Compound	Case	Method	Result
gaseous Ir(CH3CH(CH3)O)Cl2	-	ωB97X-D3(BJ)	total dipole moment 3.75 D
gaseous SbMe2(tBu)	name: (tert-butyl)dimethylantimony	ωB97M-V without VV10//ωB97X-D3(BJ)	permanent dipole moment 0.70 D